Simulation summary

Within HSE06 hybrid DFT, Ti<sub>2</sub>Sn<sub>2</sub>PtS<sub>10</sub> (space group P-3m1, #164) is found to have a calculated E<sub>g</sub> (direct) of 1.171 eV and a directional harmonic mean hole mass ⟨1/m<sub>h</sub>*⟩⁻¹ of 2.132 mₑ.
Li<sub>2</sub>CdSnBr<sub>6</sub> (space group R3, #146) (+1.5% biaxial strain parallel to (10-10), zero out-of-plane strain) was studied in MACE-MPA-0 (machine-learned potential), where its lowest zone-centre optic mode frequency (negative when imaginary) equals 32.47 cm^-1.
LaNb2Ru3 (space group P4/mmm) (+1.6% biaxial strain in the (100) plane) was studied in r2SCAN meta-GGA, where its volume equals 18 Å3/atom.
ZrPtS4 (space group Cm) was studied in HSE06+D3(BJ), where its Hill-averaged shear modulus G<sub>H</sub> equals 26.53 GPa, its Young's modulus E in the Hill approximation equals 67.80 GPa and its ν<sub>H</sub> equals 0.278.
HgGaAlS3Se (space group P1) (-1% biaxial strain in the (010) plane) was studied in SevenNet-l3i5 (machine-learned potential), where its E(ε) − E(0) equals 0.999 meV per atom and its mean in-plane stress (negative in compression) equals -0.662 GPa.
Hf<sub>4</sub>C<sub>3</sub>N (space group Cmmm, #65) was studied in r2SCAN meta-GGA, where its heat of formation equals -1.4 eV atom⁻¹.
Within HSE06 hybrid DFT, RhPd<sub>2</sub>Sn (space group P4/mmm, #123) (same cell size and shape as RhNi<sub>2</sub>Sn) is found to have an electronic density of states near the Fermi level (within about 0.2 eV) of 0.572 states/eV per atom and a mean magnitude of the group velocity on the Fermi surface of 4.347 10⁵ m/s.
Ge<sub>3</sub>Si<sub>2</sub>C (space group P3m1, #156) ((11-20) biaxial strain, ε = +1.6%) was studied in r2SCAN meta-GGA, where its electronic density of states near the Fermi level (within about 0.2 eV) equals 0.062 states/eV per atom, its E(ε) − E(0) equals 6.162 meV per atom and its mean in-plane stress (negative in compression) equals 3.313 GPa.
Within r2SCAN meta-GGA, rock-salt NbC (+1.5% [111] uniaxial strain) (remark: without LO-TO splitting) is found to have a maximum zone-center phonon frequency (no LO-TO splitting) of 504 cm^-1. Experimentally, unstrained NbC (Fm-3m) has a zone-centre TO phonon of 567 cm⁻¹ (zone-centre optical mode, TO and LO not distinguished).
PdIn<sub>2</sub>SnBi (space group P3m1, #156) was studied in DFT (PBEsol), where its lowest zone-centre optic mode frequency (negative when imaginary) equals 56.29 cm^-1.
Within HSE06 hybrid DFT, PdAg<sub>5</sub> (space group Cmmm, #65) ((100) biaxial strain, ε = +0.8%) (remark: without LO-TO splitting) is found to have a maximum zone-center phonon frequency (no LO-TO splitting) of 161 cm^-1.
CaPbSn<sub>2</sub>Te<sub>4</sub> (space group P2/m, #10) was studied in PET-OMAD-S (machine-learned potential), where its volume equals 32 Å3/atom.